DFT results

| Compound | Space group | System | Method | Remark | low-frequency dielectric constant |
|---|---|---|---|---|---|
| NaCaP | F-43m | - | GGA-PBEsol | - | 10.2 |
| Cd4Zn2Se5Te | Cm | - | GGA-PBEsol | doubtful | 11.1 |
| NaYBi2O6 | R3 | cell parameters taken from NaScBi2O6 | GGA-PBEsol | doubtful | 18.9 |
| SrV2O6 | C2/m | +2.4% biaxial strain in the (010) plane, other dimensions held | GGA-PBEsol | - | 20.8 |
| KSrIrH6 | F-43m | - | GGA-PBEsol | - | 8.1 |
| Ba2CaB2O6 | C2/m | - | GGA-PBEsol | - | 12.7 |
| PbFCl-type LaSeF | - | - | GGA-PBEsol | doubtful | 17.9 |
| YSc3O8 | Cm | biaxially strained by -0.8% in the (010) plane | GGA-PBEsol | - | 13.1 |
| NaInSe2 | P-3m1 | - | r²SCAN | - | 15.1 |
| K2MgZnAu2Se4 | C222 | - | r²SCAN | - | 12.8 |
| Mg4STe3 | Cm | - | r²SCAN | - | 7.3 |
| Sb2ScAlO6 | R3m | - | GGA-PBEsol | - | 15.3 |
| YInSiGeO7 | P1 | - | GGA-PBEsol | - | 10.4 |
| BAl3P3As | Pmm2 | - | GGA-PBEsol | doubtful | 11.8 |
| ordered Cs0.5Na0.5Br | R-3m | 3 GPa | SG4 | - | 5.4 |
| LuScV2O8 | I-4 | - | GGA-PBEsol | - | 21.2 |
| ZnIn3AsS4 | P1 | - | r²SCAN | - | 9.9 |
| CaPbF6 | Fm-3m | 8 GPa | r²SCAN | - | 6.6 |
| Cd3ZnSeTe3 | Cm | - | r²SCAN | doubtful | 10.9 |
| CsRbN3I | P4212 | - | GGA-PBEsol | - | 7.0 |
| TlNbO4 | Pnc2 | - | r2SCAN+D3(BJ)-ATM | - | 27.4 |
| BaBSe3 | P1 | - | r²SCAN | - | 10.0 |
| Ba2CaCdC4O12 | Pm | - | GGA-PBEsol | - | 12.5 |
| Rb2SiH6 | Fm-3m | - | GGA-PBEsol | - | 5.9 |
| ordered MgS0.8Se0.2 | R3m | - | GGA-PBEsol | - | 6.8 |
| KRbAl2S4 | Pm | - | r2SCAN+D3(BJ) | doubtful: it relaxed to a cell whose proportions differ from the given one's by over 8% | 6.9 |
| cubic BAs | F-43m | - | GGA-PBEsol | - | 10.0 |
| LaSeO3Cl | P21/m | - | r2SCAN+D4 | - | 8.8 |
| CaGe4O9 | C2 | - | GGA-PBEsol | - | 14.0 |
| Li2PtO3 | C2/m | - | r2SCAN+D3(BJ)-ATM | - | 16.6 |
| BaMgTl2Cl6 | R-3 | cell parameters taken from SrMgTl2Cl6 | GAM | - | 13.3 |
| Rb2BaThS4 | P2/m | cell parameters taken from Rb2BaThSe4 | r²SCAN | - | 18.3 |